Computed values

compound & space group & functional & result \\
\hline
ScIn$_2$ & Pnma, #62 & r2SCAN & unscreened plasma energy of free electrons 3.57 eV; least unscreened plasma energy over polarisations 2.98 eV; lowest plasmon 12.37 eV; plasmonic quality −ε1/ε2 at 633 nm 0.05; sunlight absorbed by an opaque piece 38 %; daylight through a 10 nm film 22 % \\
La$_2$Ag$_5$Al$_5$ & Pmmm, #47 & r2SCAN & unscreened plasma energy of free electrons 4.49 eV; least unscreened plasma energy over polarisations 4.07 eV; lowest plasmon 11.92 eV; plasmonic quality −ε1/ε2 at 633 nm 0.07; sunlight absorbed by an opaque piece 42 %; daylight through a 10 nm film 21 % \\
MnFeB & Cmcm, #63 & r2SCAN & unscreened plasma energy of free electrons 4.09 eV; least unscreened plasma energy over polarisations 3.40 eV; lowest plasmon 23.79 eV; plasmonic quality −ε1/ε2 at 633 nm 0.06; sunlight absorbed by an opaque piece 41 %; daylight through a 10 nm film 21 % \\
Zr2Pd9Ga & P4/mmm & r2SCAN & unscreened plasma energy of free electrons 2.95 eV; least unscreened plasma energy over polarisations 2.72 eV; lowest plasmon 9.41 eV; sunlight absorbed by an opaque piece 43 %; daylight through a 10 nm film 11 %; width of hyperbolic range 0.00 eV \\
LaPd$_2$Cu & Pnma, #62 & r2SCAN & unscreened plasma energy of free electrons 2.80 eV; least unscreened plasma energy over polarisations 2.48 eV; lowest plasmon 9.14 eV; sunlight absorbed by an opaque piece 46 %; daylight through a 10 nm film 25 %; width of hyperbolic range 0.00 eV \\
Ni$_5$Al & P$\bar{6}$2m, #189 & r2SCAN & unscreened plasma energy of free electrons 5.05 eV; least unscreened plasma energy over polarisations 4.96 eV; lowest plasmon 14.73 eV; plasmonic quality −ε1/ε2 at 633 nm 0.56; sunlight absorbed by an opaque piece 32 %; daylight through a 10 nm film 26 % \\
Ti$_5$WRh$_4$ & P4/mmm, #123 & r2SCAN & unscreened plasma energy of free electrons 4.28 eV; least unscreened plasma energy over polarisations 2.21 eV; lowest plasmon 11.63 eV; sunlight absorbed by an opaque piece 41 %; daylight through a 10 nm film 23 %; width of hyperbolic range 0.00 eV \\
Sr2PdCu3Ga4 & P-4m2 & r2SCAN & unscreened plasma energy of free electrons 5.41 eV; least unscreened plasma energy over polarisations 4.11 eV; lowest plasmon 12.62 eV; plasmonic quality −ε1/ε2 at 633 nm 1.4; sunlight absorbed by an opaque piece 27 %; daylight through a 10 nm film 36 % \\
AlB2-type BaGa$_2$ & - & r2SCAN & unscreened plasma energy of free electrons 2.94 eV; least unscreened plasma energy over polarisations 1.74 eV; lowest plasmon 1.99 eV; width of clear window above plasmon 0.00 eV; sunlight absorbed by an opaque piece 53 %; daylight through a 10 nm film 51 % \\
CaYPdAu & Amm2 & r2SCAN & unscreened plasma energy of free electrons 4.26 eV; least unscreened plasma energy over polarisations 3.52 eV; lowest plasmon 9.08 eV; plasmonic quality −ε1/ε2 at 633 nm 0.16; sunlight absorbed by an opaque piece 40 %; daylight through a 10 nm film 32 % \\
Ba$_2$Ru$_2$Ge$_2$N & C2/m, #12 & r2SCAN & unscreened plasma energy of free electrons 3.10 eV; least unscreened plasma energy over polarisations 1.86 eV; lowest plasmon 11.84 eV; sunlight absorbed by an opaque piece 54 %; daylight through a 10 nm film 39 %; width of hyperbolic range 0.00 eV \\
ScMgAgAu & F-43m & r2SCAN & unscreened plasma energy of free electrons 5.77 eV; lowest plasmon 11.01 eV; plasmonic quality −ε1/ε2 at 633 nm 0.62; sunlight absorbed by an opaque piece 32 %; daylight through a 10 nm film 44 %; mean interband ε2 from 800 to 2500 nm 34 \\
AgBiAuSe$_3$ & P2$_1$/m, #11 & r2SCAN+rVV10 & unscreened plasma energy of free electrons 3.14 eV; least unscreened plasma energy over polarisations 2.29 eV; lowest plasmon 15.36 eV; sunlight absorbed by an opaque piece 57 %; daylight through a 10 nm film 30 %; width of hyperbolic range 0.00 eV \\
Ni$_2$Cu$_2$Ga & C2/m, #12 & r2SCAN & unscreened plasma energy of free electrons 6.55 eV; least unscreened plasma energy over polarisations 6.37 eV; lowest plasmon 14.78 eV; plasmonic quality −ε1/ε2 at 633 nm 0.51; sunlight absorbed by an opaque piece 34 %; daylight through a 10 nm film 32 % \\
Ba$_2$CaPt$_2$ & P4/mbm, #127 & r2SCAN & unscreened plasma energy of free electrons 1.72 eV; least unscreened plasma energy over polarisations 1.33 eV; lowest plasmon 7.29 eV; sunlight absorbed by an opaque piece 57 %; daylight through a 10 nm film 40 %; width of hyperbolic range 0.00 eV \\
La$_2$Pt$_6$AlB & I4mm, #107 & r2SCAN & unscreened plasma energy of free electrons 3.48 eV; lowest plasmon 12.28 eV; plasmonic quality −ε1/ε2 at 633 nm 0.21; sunlight absorbed by an opaque piece 41 %; daylight through a 10 nm film 21 %; width of hyperbolic range 0.00 eV \\
HfZnAl & P63/mmc & r2SCAN & unscreened plasma energy of free electrons 4.45 eV; least unscreened plasma energy over polarisations 3.26 eV; lowest plasmon 16.40 eV; sunlight absorbed by an opaque piece 48 %; daylight through a 10 nm film 26 %; width of hyperbolic range 0.00 eV \\
MgHfRuRh & F-43m & r2SCAN & unscreened plasma energy of free electrons 5.78 eV; lowest plasmon 13.90 eV; plasmonic quality −ε1/ε2 at 633 nm 0.41; sunlight absorbed by an opaque piece 43 %; daylight through a 10 nm film 39 %; mean interband ε2 from 800 to 2500 nm 22 \\
Mg$_4$AuIn$_3$ & P4/mmm, #123 & r2SCAN & unscreened plasma energy of free electrons 8.59 eV; least unscreened plasma energy over polarisations 7.66 eV; lowest plasmon 11.13 eV; plasmonic quality −ε1/ε2 at 633 nm 1.7; sunlight absorbed by an opaque piece 14 %; daylight through a 10 nm film 21 % \\
La3RhPd2 & Cmmm & r2SCAN & unscreened plasma energy of free electrons 4.43 eV; least unscreened plasma energy over polarisations 4.24 eV; lowest plasmon 10.83 eV; sunlight absorbed by an opaque piece 45 %; daylight through a 10 nm film 22 %; width of hyperbolic range 0.00 eV \\
Ta$_2$Rh$_3$Zn & P$\bar{3}$m1, #164 & r2SCAN & unscreened plasma energy of free electrons 2.65 eV; lowest plasmon 15.88 eV; sunlight absorbed by an opaque piece 42 %; daylight through a 10 nm film 24 %; width of hyperbolic range 0.00 eV; mean interband ε2 from 800 to 2500 nm 52 \\
Sc$_5$GaAl$_2$ & I4/mcm, #140 & r2SCAN & unscreened plasma energy of free electrons 2.01 eV; least unscreened plasma energy over polarisations 1.60 eV; lowest plasmon 13.96 eV; plasmonic quality −ε1/ε2 at 633 nm 0.28; sunlight absorbed by an opaque piece 44 %; daylight through a 10 nm film 37 % \\
LaAg$_5$ & P6/mmm, #191 & r2SCAN & unscreened plasma energy of free electrons 4.92 eV; least unscreened plasma energy over polarisations 4.34 eV; lowest plasmon 7.92 eV; plasmonic quality −ε1/ε2 at 633 nm 0.97; sunlight absorbed by an opaque piece 33 %; daylight through a 10 nm film 39 % \\
Fe2CoGe & F-43m & r2SCAN & unscreened plasma energy of free electrons 5.95 eV; lowest plasmon 21.69 eV; plasmonic quality −ε1/ε2 at 633 nm 0.19; sunlight absorbed by an opaque piece 41 %; daylight through a 10 nm film 19 %; mean interband ε2 from 800 to 2500 nm 11 \\